DFT results

[PBEsol on HSE06 geometries] monoclinic ZrO2 [P21/c], F on O's site next to N on O's site, charge +1, spin 1/2, on the O site with 3 Zr at a mean 2.09 Å and the O site with 3 Zr at a mean 2.09 Å, about C1 symmetry, nucleus: Zr with 5 O at 2.05 to 2.22 Å, 1 N at 2.13 Å and 1 F at 2.35 Å, 2.13 Å from the atom with the most spin (remark: this charge is never the stable one; the sign means little, as η is near 1): e²qQ/h (⁹¹Zr) = -40.5 MHz